Compound	Symmetry	Case	Theory	Remark	Result
CoCl3	P-31m	-	HISS	-	theoretical lowest direct band-gap energy E_dir 3.971 eV
Sn2Ge3Si3	P3m1	aluminum-for-germanium substitution (next to 3 Si and 1 Sn), ε_biaxial = -1.5%, strain plane (0001) in the ordered-cell basis, Al doping level 16.7%	GGA-PBEsol	-	unit-cell parameter a 4.033 angstrom; c-axis lattice parameter 13.72 angstrom; average nearest-neighbor distance at the 4-coordinate dopant site 2.520 angstrom; per-atom volume change ΔV/V_0 1.231 %
Mo3V	-	(010)-cut slab, ~9 Å thick ({110} of the parent cubic lattice), outermost V replaced by Ti	vdW-DF3-opt2	doubtful	DOS within ~0.2 eV of E_F 0.924 states/eV per atom
full-Heusler GaRu2V	-	-	r2SCAN+SOC	-	DOS within ~0.2 eV of E_F 0.140 states/eV per atom
Cu4Au5	-	(001)-cut slab, ca. 7 Å thick, outermost gold exchanged for lithium	GGA-PBEsol	doubtful	vacuum work function 3.4 eV
AlIn2ScN4(11-20)	R3m	4.7 Å thick	WC	-	vacuum work function 4.3 eV
BeZn2Se2Te	P3m1	(11-20) surface, 4.0 Å film	HSE12s	-	theoretical energy gap 3.7 eV
MoW3	C2/m	neutral tungsten monovacancy (site 3 of 3), calculated in a cell of 32 atoms	r²SCAN	-	DOS within ~0.4 eV of E_F 0.481 states/eV per atom
Ga2CuTe4(1 0 1)	I-42m	5.2 Å thick	GGA-PBEsol	-	surface energy γ 0.4 J/m^2
InMnGaF6	P312	neutral H interstitial, 27-atom cell, from the pure elements	HSE	doubtful: it includes the strain energy of another functional's geometry	formation energy 2.8 eV
MoTa3(1 0 0)	C2/m	13.8 Å thick	r²SCAN	-	DOS within ~0.2 eV of E_F 1.065 states/eV per atom
MnVSb2O8	Cmmm	-	GGA-PBEsol	-	DOS within ~0.4 eV of E_F 0.376 states/eV per atom; spin polarization near the Fermi level 75.87 %; Voigt–Reuss–Hill shear modulus 83.88 GPa; Young's modulus (Voigt–Reuss–Hill average) 219.5 GPa; largest local spin magnetic moment μ_spin 3.610 μB; isotropic Poisson ratio (VRH) 0.308